Simulation summary

A Ga atom (bonded to 5 O at 1.86 to 2.09 Å) in amorphous oxide with a metal composition of In:Ga:Zn = 2:3:1 (defect-free, melt-quenched sample 8) was studied in DFT (r2SCAN) (remark: such values missed their lab check; a learned potential made the glass), where its ⁷¹Ga quadrupole coupling constant (C_Q) equals -19.8 MHz and its electric field gradient asymmetry parameter equals 0.54.
an extra In atom in amorphous HfO2 (Fermi level at mid-gap) was studied in DFT (r2SCAN) (remark: not checked against measurements; a learned potential made the glass), where its energetically favoured charge state equals 3 e.
Within DFT-PBEsol, Pca2₁ Hf0.5Zr0.5O2 with 6.25% Ce on the cation sites (lattice-matched to the polar phase's (001) plane under +3% biaxial strain, own minimum-energy orientation, cation disorder from a single Hf15Zr15Ce2O64 SQS) (remark: not checked against measurements) is found to have a smallest of the three pseudocubic lattice parameters of 4.967 Å, an intermediate pseudocubic lattice constant of 5.213 Å and a longest pseudocubic axis of 5.418 Å.
Within HSE06 ΔSCF on r2SCAN+rVV10 geometries, an O atom (bonded to Mo, and to Zn of the surface) of intact adsorbed MoO2Cl2 on adsorbate-free wurtzite-type ZnO(10-10) (coverage 0.75 × 10¹⁴ cm⁻²) (remark: its lab check passed, but had no case like this; partly dissociated, with a bond stretched by over 18%; at best metastable, as a reacted form is lower; less sure, as electrons probably drifted into a level that the hole pulls down) is found to have a binding energy Eb of the oxygen 1s level with respect to the vacuum level of the surface without adsorbates (calibrated to one measured line) of 536.48 eV and an EB(O 1s) − EB(substrate O 1s) of 1.11 eV.
TiSi(s) formation via TiBr4(g) + 3 SiH3N(CH3)2(g) → TiSi(s) + 3 HN(CH3)2(g) + 2 SiBr2(g) + 3 H2(g) was studied in optB88-vdW//rev-vdW-DF2 (remark: this method missed its lab check, putting depositions too far uphill), where its ΔE_elec of reaction equals 3.94 eV, its Gibbs free energy of reaction at 200 °C and 1 bar partial pressure of each gas equals 1.52 eV, its Gibbs free energy of reaction at 300 °C and 1 bar partial pressure of each gas equals 1.02 eV and its Gibbs free energy of reaction at 400 °C and 1 bar partial pressure of each gas equals 0.52 eV.
V_O near the m-HfO2(001)/a-SiO2 interface (z = 0.7 Å into m-HfO2, with z = 0 at interface 1) was studied in TASK (remark: one site in one model; the defect moves or rebonds away from this site; its rebonding leaves an atom further out short of a bond; the same calculation in HSE06 missed its lab check), where its ε(+2/0) − E_VBM (monoclinic HfO2) equals 4.28 eV, its ε(0/-1) − E_VBM (monoclinic HfO2) equals 4.71 eV and its ε(-1/-2) − E_VBM (monoclinic HfO2) equals 4.82 eV.
the surface reaction Mo(C6H6)2* → Mo(C6H6)* + C6H6* on tetragonal MoSi2(110) (Mo/Si termination) was studied in optB88-vdW//rev-vdW-DF2 (remark: this method puts whole depositions too far uphill), where its ΔrE for separately adsorbed species equals -1.98 eV.
Within HSE06 on r2SCAN geometries, an O atom (neighbours In at 2.15 Å (which has 6 O), In at 2.17 Å (4 O), In at 2.18 Å (6 O), In at 2.24 Å (5 O); 2.6 Å from the defect) at an O vacancy with one H 2.1 Å away (charge -1; as H on metal; the missing O was bonded to 3 In; the metals nearest to the vacant site are In at 1.6 Å, In at 1.8 Å, In at 2.1 Å, In at 3.6 Å and In at 3.8 Å) in amorphous In2O3 (remark: such values missed their lab check; a learned potential made the glass; it may ionize in a larger cell; metals trap two of the electrons, and in HSE06 such forms are almost never as stable as charge +1) is found to have a ¹⁷O quadrupole coupling C_Q (eQV_zz/h) of 2.17 MHz and an electric field gradient asymmetry parameter of 0.73.
An N atom (bonded to 4 Si at 1.82 to 1.99 Å; 4.8 Å from the defect's centre; 3.6 Å into the amorphous Si3N4 from the interface at the metal face (0001) of Al0.25Ga0.75N) at an N vacancy (charge +3; 1.2 Å into the amorphous Si3N4 from the interface at the metal face (0001) of Al0.25Ga0.75N) in a stack of Al0.25Ga0.75N/Si3N4 heterostructure formed on the polar surfaces of Al0.25Ga0.75N was studied in PBEsol ΔSCF on HSE06 geometries (remark: atoms' shifts narrowly missed their lab check; one small model of the interface), where its ΔBE (N 1s, same atom, with defect minus without) equals 2.08 eV, its N 1s core-level shift in the initial-state approximation, with respect to the same atom in the absence of the defect equals 2.48 eV and its final-state term of ΔEB(N 1s) relative to the same atom in the defect-free model equals -0.40 eV.
A Zn atom (neighbours O at 1.88, 1.93 and 2.03 Å; H at 1.66 Å; nearest metal Zn at 2.66 Å; 1.66 Å from the defect) at interstitial H (charge -1; as H on metal; nearest metals Zn at 1.7 Å, Zn at 1.8 Å, Zn at 1.9 Å, Ga at 3.5 Å and In at 3.5 Å) in amorphous oxide with a metal composition of In:Ga:Zn = 2:1:3 was studied in LAK on r2SCAN geometries (remark: such values missed their lab check; a learned potential made the glass; usually not the lowest form at this charge; includes a lasting rearrangement of the glass), where its ⁶⁷Zn quadrupolar coupling constant C_Q equals -17.9 MHz and its electric field gradient asymmetry parameter equals 0.42.
Within DD-r2SCAN, the B–P complex (B_Si–P_Si) in alpha-quartz O2Si in #154 (total magnetic moment 1 μB for q = +1 and 0 μB for q = 0, metastable configuration at q = 0) (remark: such values missed their lab check) is found to have a lattice relaxation energy in charge state +1, starting from the relaxed structure of charge state 0 of 1.66 eV, a Huang–Rhys S of the final charge state +1 after a vertical transition at the geometry of charge state 0 of 44, a ħω_eff, charge state q = +1, along the +1/0 configuration coordinate of 32 meV, a lattice relaxation energy in charge state 0, starting from the relaxed structure of charge state +1 of 3.28 eV, a Huang–Rhys S of the final charge state 0 after a vertical transition at the geometry of charge state +1 of 38 and a ħω_eff, charge state q = 0, along the +1/0 configuration coordinate of 84 meV.
C interstitial at the 60° 1/2⟨110⟩ dislocation in Pt in #225 (b = 1/2⟨110⟩, line direction ⟨110⟩, slip plane (111), defect spacing of 8.3 Å along the line) was studied in RPBE on PBEsol geometries (remark: the same calculation in r2SCAN missed its lab check in other metals), where its defect–dislocation interaction energy, with attraction counted as positive equals 0.95 eV.
A substitutional Te impurity in diamond-cubic Ge in #227 (ground-state structure at each charge state q) was studied in hybrid DFT (HSE06), where its diagonal component of the isotropic elastic dipole tensor, P11 = P22 = P33 (charge state +2, EF at VBM, positive for lattice expansion) equals 8.2 eV.
Within PBEsol ΔSCF on r2SCAN+rVV10 geometries, a W atom (bonded to 4 N, and to 2 Si of the surface) of intact adsorbed W(NtBu)2(NMe2)2 on pristine C54 TiSi2(001) (coverage 0.64 × 10¹⁴ cm⁻²) (remark: its lab check passed, but had no case like this; the thin slab distorts; the surface is metastable, as it has a lower form; partly dissociated, with a bond stretched by over 18%; its calibration, in a metal, may not carry over; a bond of the surface opens; less sure for a transition metal in a compound) is found to have an EB(W 4f7/2) (EF = 0, calibrated to one experimental line) of 31.95 eV.
Within r2SCAN+rVV10, Sc-doped orthorhombic Pbcn Hf0.75Zr0.25O2 with 12.5% of cation sites doped and charge-compensating O vacancies on 3.12% of O sites (0 GPa, Hf21Zr7Sc4O62 quasirandom supercell, single configuration) (remark: not checked against measurements) is found to have a smallest of the three pseudocubic lattice parameters of 4.958 Å, an intermediate pseudocubic lattice constant of 5.199 Å and a longest pseudocubic axis of 5.627 Å.
A Rh-on-B substitution in cubic AsB in #216 (μi = μi(pure element) for every species) was studied in r2SCAN with HSE06 band edges (remark: not checked against measurements), where its defect formation energy with EF halfway between the VBM and CBM equals 2.43 eV and its most stable charge state with the Fermi level at midgap equals 0.00 e.
the gas-phase oxidative addition Ir(EtCp)(CO) + H2O → IrH(EtCp)(OH)(CO) was studied in PW6B95-D3(BJ)//ωB97X-D3(BJ) (remark: the same calculation in ωB97M-V missed its lab check on activation energies; strong spin-orbit coupling is left out), where its enthalpy of activation at 298 K (singlet pathway, from separated reactants) equals -28.7 kJ/mol.
diffusion of the pair of substitutional Cl and a vacancy on Si sites along the (211) twin boundary in C11b WSi2 was studied in DFT-PBEsol (remark: not checked against measurements), where its defect segregation energy, E_seg, from the WSi2 bulk to the boundary (negative for attraction) equals -1.62 eV.
Within hybrid DFT (HSE06), the Si–Te complex (Si_Al–Te_As) in cubic AlAs (ground-state structure at each charge state q) (remark: not checked against measurements) is found to have a change in defect formation energy at -1.5% volumetric strain under hydrostatic deformation, charge state 0 of 52 meV, a change in defect formation energy at +1.5% volumetric strain under hydrostatic deformation, charge state 0 of -54 meV, a change in defect formation energy at -2% biaxial strain in the (001) plane, most favorable orientation, charge state 0 of 68 meV, a change in defect formation energy at +2% biaxial strain in the (001) plane, most favorable orientation, charge state 0 of -80 meV, an E_form(ε = -1%) − E_form(ε = 0), uniaxial σ ∥ [110], q = 0, lowest-energy orientation of 1 meV and an E_form(ε = +1%) − E_form(ε = 0), uniaxial σ ∥ [110], q = 0, lowest-energy orientation of -36 meV.
Within LAK on r2SCAN geometries, an In atom (bonded to 5 O; 3.83 Å from the defect) at an O vacancy with one H 2.1 Å away (charge -1; as H on metal; the missing O was bonded to 2 Ga and 1 Zn; the metals nearest to the vacant site are Ga at 1.4 Å, Ga at 1.4 Å, Zn at 1.9 Å, Ga at 3.8 Å and In at 3.8 Å) in low-density a-InGaZnO4 model with ρ = 5.24 g·cm⁻³ (remark: such values missed their lab check, which had only other elements; a learned potential made the glass; metals trap two of the electrons, and in HSE06 such forms are almost never as stable as charge +1) is found to have a QCC C_Q for In-115 of 256 MHz.
Hf on Ga's site in zinc-blende GaP in F-43m (charge -1, spin 1, about C3v symmetry, nucleus: Ga with 4 P at 2.35 to 2.36 Å, 7.73 Å from the atom with the most spin, mean of 6 alike) was studied in r2SCAN on HSE06 geometries, where its local spin population from Voronoi analysis equals 0.005 electrons.
Within hybrid DFT (HSE06), oxygen interstitial near the interface between orthorhombic Hf0.5Zr0.5O2(100) and amorphous SiO2 (1.0 Å from interface 2 in a-SiO2, bonded to 1 O for q = +2 and to 1 Hf + 1 Si for q = -2) (remark: one site in one model; includes a wider rearrangement of the stack; the defect moves or rebonds away from this site; its depth differs with its charge; this method missed its lab check; includes rebonding) is found to have a total mass-weighted displacement, +2/-2 of 25.0 amu^½ Å.
Within rev-vdW-DF2, the reaction Ru(cod)(CO)3* + O* → Ru(cyclo[CCH2CH2CHCHCH2CH2CH])(CO)3* + OH* on Ru(0001) precovered with 7.5 O per nm² (1.59 nm² cell, cod: 1,5-cyclooctadiene) is found to have a carbon-hydrogen distance in the activated complex (bond being broken) of 1.35 Å, a H-O bond length in the transition state (forming bond) of 1.20 Å, a magnitude of the imaginary frequency at the transition state in the rigid-slab approximation of 1203 cm⁻¹, a q_ads(TS), net Bader charge of -1.13 e and a ΔE_ZPE‡ for the forward reaction of -0.16 eV.
The reaction O-H* + ZnEt2 → O-ZnEt* + C2H6 (first ligand exchange) on hydroxyl-terminated hexagonal La2O3(0001) with a surface OH density of 10.0 nm⁻² (1.20 nm² slab cell) was studied in transition-state theory on r2SCAN+rVV10 (remark: this method missed its lab check on barriers), where its log10(k/s⁻¹) from the adsorbed state at 100 °C equals 2.1, its log10(k/s⁻¹) from the adsorbed state at 200 °C equals 4.2, its log10(k/s⁻¹) from the adsorbed state at 300 °C equals 5.6 and its log10(k/s⁻¹) from the adsorbed state at 400 °C equals 6.5.
C on O's site next to La on Hf's site in monoclinic HfO2 in P21/c (charge +2, spin 1/2, on the O site with 3 Hf at a mean 2.08 Å, about C1 symmetry) was studied in PBEsol on HSE06 geometries, where its total net spin on carbon atoms equals 0.55 electrons, its total net spin on hafnium atoms equals 0.12 electrons, its total net spin on lanthanum atoms equals 0.02 electrons and its total net spin on oxygen atoms equals 0.32 electrons.
Within HSE06 on r2SCAN geometries, As_Ga antisite at the As core of the Lomer edge dislocation in AsGa in #216 (Burgers vector 1/2⟨110⟩, line along ⟨110⟩, glide plane (001), core structure: 5/7 ring, one defect per 16.0 Å of line) (remark: not checked against measurements; the crystal between the cell's cores is strongly sheared) is found to have a lowest-formation-energy charge state in the dislocation core, EF − EV = 47% of Eg of 0.00 e, a stable q (bulk site, EF 47% of the way from VBM to CBM) of 1 e, a Fermi level above the bulk VBM at which the defect in the bulk changes between charge states +2 and +1 of 0.50 eV and a Fermi level above the bulk VBM at which the defect in the bulk changes between charge states +1 and 0 of 0.86 eV.
The Ge–vacancy complex (Ge_Al–Va_N) in wurtzite AlN (charge -3, spin 1/2, about Cs symmetry, nucleus: Ge with 3 Al at 2.34 to 2.37 Å, part of the defect and with the most spin) was studied in PBEsol on HSE06 geometries (remark: the isotropic part lacks core polarization), where its a_iso(⁷³Ge) equals -337 MHz and its anisotropic ⁷³Ge hyperfine coupling constant b (A∥ = a + 2b) equals -14.5 MHz.
Within DFT (r2SCAN), an O atom (bonded to 2 In and 1 Ga; 3.01 Å from the defect) at an O vacancy (charge +2; the missing O was bonded to 2 In and 1 Ga; nearest metals In at 2.2 Å, In at 2.3 Å, Ga at 2.8 Å, Ga at 3.3 Å and Ga at 3.5 Å) in In-Ga-O in the amorphous phase (In:Ga at. ratio 1:2) (remark: such values missed their lab check; a learned potential made the glass; includes a lasting rearrangement of the glass) is found to have a ¹⁷O quadrupole coupling C_Q (eQV_zz/h) of 4.05 MHz and an electric field gradient asymmetry parameter of 0.34.
B on Si's site next to S on C's site in 4H-SiC in P63mc (4H polytype, charge 0, spin 1/2, on the hexagonal site of C and the hexagonal site of Si, about Cs symmetry, nucleus: Si with 4 C at 1.88 to 1.90 Å, 2.83 Å from the atom with the most spin) was studied in r2SCAN on HSE06 geometries (remark: the cell is far too small for this state; sensitive to the k-mesh; the isotropic part lacks core polarization), where its isotropic ²⁹Si hyperfine parameter A_iso equals 4.63 MHz and its anisotropic ²⁹Si hyperfine constant b (A∥ = a + 2b) equals -2.16 MHz.
Within DFT (r2SCAN), an interstitial Ag in organosilicate glass (SiCOH) with CH2 making up a quarter of the inter-silicon bridges (total charge -1, EF halfway between the band edges, sample mean over cells with the metal at each cell's lowest-energy site) (remark: not checked against measurements; the glass is a bond-switching model) is found to have an E_sol (ref. bulk Ag) of 3.14 eV and a dissolution energy with respect to a free Ag atom of 0.27 eV.
In-substituted wurtzite GaN (16.7% cation-site substitution) ((0001) layer under equibiaxial strain of +3%, one Ga40In8N48 special quasi-random cell, domain-wall-free polarity inversion through the h-BN-like layered structure) was studied in DFT (r2SCAN) (remark: not checked against measurements), where its barrier height for polarization switching equals 414.6 meV per formula unit, its energy of the switched state referenced to the as-built state, dopants staying on the same sites equals 0.0 meV per formula unit and its c-axis spontaneous polarization, half the polarization change on switching equals 117.4 μC/cm².
Within harmonic transition-state theory on optB88-vdW//rev-vdW-DF2, the reaction acac* → CH3C(O)CHC(CH2)O* + H* on Al/Cu-terminated θ-CuAl2(101) (acac: acetylacetonate) (remark: the same calculation in rev-vdW-DF2 missed its lab check on barriers) is found to have a log10 k_fwd (s⁻¹) at 200 °C of 2.5, a log10 k_fwd (s⁻¹) at 300 °C of 4.1, a log10 k_fwd (s⁻¹) at 400 °C of 5.3 and a log10 kb (s⁻¹ per site, unit coverages) at 300 °C of 6.0.